We ran r2SCAN on HSE06 geometries on the Zn–Ti complex (ZnAl–TiAl) in wurtzite aluminum nitride (charge -1, spin 1/2, about Cs symmetry, nucleus: Ti with 4 N at 1.90 to 2.10 Å, part of the defect and with the most spin) (remark: transition-metal guests' couplings missed their lab check; much of the isotropic part may be the PAW potential's error; the orbital term is left out, and may be large; in a test radical the isotropic part was over 25% off the all-electron value) and found that its isotropic ⁴⁷Ti hyperfine coupling a is 25.9 MHz. When a substitutional Cr impurity at the Ti site (CrTi) in tetragonal strontium titanate (I4/mcm, tetragonal) (charge -1, spin 3/2, about C1 symmetry, nucleus: Ti with 6 O at 1.86 to 2.05 Å, 3.84 Å from the atom with the most spin, mean of 3 alike) is calculated with DD-PBE0 on HSE06 geometries (remark: hardly checked against measurements for such a metal; some of the distortion may be the host's own; its structure isn't quite that of the measured centre), the isotropic ⁴⁷Ti hyperfine coupling a is 0.98 MHz and the axial ⁴⁷Ti hyperfine coupling b (A∥ = a + 2b) is -0.03 MHz. When a substitutional Mn impurity at the Ti site (MnTi) in rutile titanium dioxide (P42/mnm, tetragonal) (charge -1, spin 2, about D2h symmetry, nucleus: Ti with 6 O at 1.89 to 2.00 Å, 2.9 Å from the atom with the most spin, mean of 2 alike) is calculated with DD-PBE0 on HSE06 geometries (remark: hardly checked against measurements for such a metal), the isotropic ⁴⁷Ti hyperfine coupling a is -1.03 MHz and the axial ⁴⁷Ti hyperfine coupling b (A∥ = a + 2b) is -0.18 MHz. We ran DD-PBE0 on HSE06 geometries on the Ti–Cl complex (TiSi–ClC) in 4H-silicon carbide (4H polytype, charge 0, spin 1/2, on the quasi-cubic site of C and the quasi-cubic site of Si, about Cs symmetry, nucleus: Ti with 4 C at 1.96 to 2.39 Å, 1 Cl at 2.41 Å and 1 Si at 2.64 Å, part of the defect and with the most spin) (remark: transition-metal guests' couplings missed their lab check; the ground state is unsure; much of the isotropic part may be the PAW potential's error; the orbital term is left out, and may be large) and found that its isotropic ⁴⁷Ti hyperfine coupling a is 31.7 MHz. When the Ti–Li complex (TiGa–LiGa) in monoclinic gallium oxide (charge +1, spin 1, on the Ga site with 4 O at a mean 1.84 Å and the Ga site with 6 O at a mean 2.00 Å, about C1 symmetry, nucleus: Ti with 6 O at 1.75 to 2.21 Å, part of the defect, 4.55 Å from the atom with the most spin) is calculated with r2SCAN on HSE06 geometries (remark: transition-metal guests' couplings missed their lab check; in a test radical the isotropic part was over 25% off the all-electron value), the isotropic ⁴⁷Ti hyperfine coupling a is -0.01 MHz and the axial ⁴⁷Ti hyperfine coupling b (A∥ = a + 2b) is -0.06 MHz.